According to optB88-vdW, Na2AgAl3O6 (C2/m) has a calculated width of the largest electronic gap close to E$_{F}$ of 2.360 eV and a calculated HOMO-LUMO energy gap ΔE$_{HL}$ of 2.360 eV.

At the HSE06@PBE level, dolomite-type MgCdC2O6 (R-3) shows a calculated width of the largest electronic gap close to E$_{F}$ of 5.343 eV and a calculated HOMO-LUMO energy gap ΔE$_{HL}$ of 5.343 eV.

At the HSE06 level, MgO$_{2}$Sn (Cm, #8) shows a calculated width of the largest electronic gap close to E$_{F}$ of 2.562 eV and a calculated HOMO-LUMO energy gap ΔE$_{HL}$ of 2.562 eV.

According to r²SCAN, a neutral missing Na atom (site 1 of 2) in Ag$_{2}$Cl$_{5}$Na$_{3}$ (Immm, #71) (30-atom cell) has a calculated width of the largest electronic gap close to E$_{F}$ of 2.774 eV and a calculated HOMO-LUMO energy gap ΔE$_{HL}$ of 0.000 eV.

According to WC, B1 silver(I) chloride has a calculated width of the largest electronic gap close to E$_{F}$ of 0.709 eV and a calculated HOMO-LUMO energy gap ΔE$_{HL}$ of 0.709 eV. Experimentally, AgCl (Fm-3m) has a band gap of 3.2 eV (indirect).

At the HSE06@PBE level, Te at the Se position (site 1 of 3) in MoSSe$_{3}$W (P3m1, #156) (1 in 12) shows a calculated width of the largest electronic gap close to E$_{F}$ of 1.185 eV and a calculated HOMO-LUMO energy gap ΔE$_{HL}$ of 1.185 eV.

According to PBE, Ag substituting for Zn in CdZnTe2 (R3m) (1 in 7) has a calculated width of the largest electronic gap close to E$_{F}$ of 0.733 eV and a calculated HOMO-LUMO energy gap ΔE$_{HL}$ of 0.000 eV.

According to PBE+D3(BJ), a neutral O interstitial in Bi2SO5 (Aem2) (32-atom cell) has a calculated width of the largest electronic gap close to E$_{F}$ of 1.962 eV and a calculated HOMO-LUMO energy gap ΔE$_{HL}$ of 1.962 eV.

At the HSE06 level, CdO$_{2}$Zn (P3m1, #156) shows a calculated width of the largest electronic gap close to E$_{F}$ of 0.975 eV and a calculated HOMO-LUMO energy gap ΔE$_{HL}$ of 0.975 eV.

At the HSE03 level, MnO$_{8}$Ti$_{3}$ (P6$_{3}$mc, #186) shows a calculated width of the largest electronic gap close to E$_{F}$ of 3.145 eV, a calculated HOMO-LUMO energy gap ΔE$_{HL}$ of 3.145 eV and a maximum local spin moment of 3.075 μB.

At the HSE06 level, Bi$_{2}$FeO$_{6}$Sc (R3, #146) (remark: not the ground state) shows a calculated width of the largest electronic gap close to E$_{F}$ of 3.490 eV, a calculated HOMO-LUMO energy gap ΔE$_{HL}$ of 3.490 eV and a maximum local spin moment of 3.983 μB.

According to LDA, Br at the Te position (next to 3 Sb) in InSSbTe$_{2}$ (R3m, #160) (1 in 14) has a calculated width of the largest electronic gap close to E$_{F}$ of 0.482 eV and a calculated HOMO-LUMO energy gap ΔE$_{HL}$ of 0.000 eV.